DFT results

compound & symmetry & system & functional & result \\
\hline
TiSSe & - & 2D form & PBE & density of states within about 0.2 eV of the Fermi energy 0.225 states/eV per atom \\
Hf₂CGe & Imm2, No. 44 & on the lattice of Hf2CSi & r2SCAN & density of states within about 0.2 eV of the Fermi energy 0.646 states/eV per atom; average Fermi velocity 3.541 10⁵ m/s \\
Hf2VSnS8 & - & sheet & PBEsol & density of states within about 0.2 eV of the Fermi energy 0.330 states/eV per atom; spin polarization near the Fermi level 94.69 %; highest spin moment of any atom 0.957 μB \\
Hf6BSnSi & P-6 & - & revPBE & density of states within about 0.2 eV of the Fermi energy 0.493 states/eV per atom \\
PbGe & F4̄3m, No. 216 & on the lattice of SnGe & rev-vdW-DF2 & density of states within about 0.2 eV of the Fermi energy 0.133 states/eV per atom \\
NbMoCo₄ & F4̄3m, No. 216 & - & PBEsol & density of states within about 0.2 eV of the Fermi energy 1.802 states/eV per atom; polycrystalline shear modulus in the Voigt-Reuss-Hill approximation 120.8 GPa; isotropic Young's modulus in the Voigt–Reuss–Hill (VRH) scheme 316.6 GPa; C11 416.6 GPa; C12 209.6 GPa; C44 133.9 GPa \\
Si₅CGe₄ & R3m, No. 160 & +2% uniaxial strain along [1-100] & PBEsol & density of states within about 0.2 eV of the Fermi energy 0.078 states/eV per atom; E_strained − E_unstrained 2.805 meV/atom; uniaxial stress σ (positive in tension) 2.295 GPa \\
Ti₉Nb & P6̄m2, No. 187 & +3% uniaxial strain along [0001] & PBEsol & density of states within about 0.2 eV of the Fermi energy 1.254 states/eV per atom; E_strained − E_unstrained 6.454 meV/atom; uniaxial stress σ (positive in tension) 4.604 GPa \\
ordered PtSe₀.₅Te₀.₅ & - & 2D form, on the lattice of Pt2STe & PBE+SOC & density of states within about 0.2 eV of the Fermi energy 0.555 states/eV per atom \\
IrAuRuAl & Pmmm, No. 47 & at 9 GPa & LDA & density of states within about 0.2 eV of the Fermi energy 0.758 states/eV per atom; average Fermi velocity 4.178 10⁵ m/s \\
TaWS₂Se₂ & P3m1, No. 156 & +1.5% uniaxial strain along [11-20] & PBE & density of states within about 0.2 eV of the Fermi energy 0.429 states/eV per atom \\
Hf₂Ti₃B₂C₃ & Cm, No. 8 & - & PBE & density of states within about 0.2 eV of the Fermi energy 0.307 states/eV per atom \\